{"formula": "TiZrO4", "sg": "C2/m", "case": "(001) surface, 6.5 Å film", "xc": "DFT (PBEsol)", "surface energy [J/m²]": 1.1}
{"formula": "fergusonite TaLuO4", "sg": "C2/c", "xc": "SevenNet-0 (machine-learned potential)", "formation energy [eV per atom]": -3.3}